## CdNi3Mn4O12 (Im-3)
PBE+U results
a-axis length: 7.327 Å

## YAlO3 (R-3c), (0001) biaxial strain, ε∥ = +1%, ε⊥ = 0
HSE06@PBE results
calculated bandgap: 6.97 eV

## β-Si3N4 (P6_3/m), uniaxial [0001] strain of -1%
GGA-PBEsol results
remark: doubtful
electron band mass: 0.50 m₀
expt.: Si3N4 (amorphous): electron mass 0.5 m_e (film, approximate value)

## AuIn4 (Ccce)
GGA-PBEsol results
volume per atom: 24.2 Å^3/atom

## BaSrTi2O6 (Fm-3m), uniaxial [001] strain of -3%
rigid-ion Morse (force field) results
volume per atom: 12.4 Å^3/atom

## Ni2V2N (P4/mmm)
SevenNet-0 (machine-learned potential) results
compression modulus: 221 GPa

## Pb2ZrSnSe6 (Cm)
GGA-PBEsol results
volume per atom: 31.3 Å^3/atom

## PdCu5Sn2 (Pm), under uniaxial strain of +1% in the [100] direction, other dimensions fixed
LAK results
density of states within about 0.2 eV of the Fermi energy: 0.285 states/eV per atom

## NbO2 (I4_1/a), +0.75% equibiaxial strain in (001)
MACE-MPA-0 (machine-learned potential) results
volume per atom: 12.3 Å^3/atom

## Sr2NbTiO6 (P4/mmm)
MACE-MPA-0 (machine-learned potential) results
formation energy per atom: -3.11 eV per atom

## PdAu2In3 (R3m), +1.5% biaxial strain in the (0001) plane
GGA-PBE results
strain perpendicular to the (0001) plane: -1.803 %

## Sr4Bi3 (I-43d), +2.4% shear strain between [110] and [001]
GGA-PBE results
mean nearest-neighbor separation: 3.407 Å
min. Bi–1NN distance: 3.404 Å
longest Bi bond length in the first coordination shell: 3.705 Å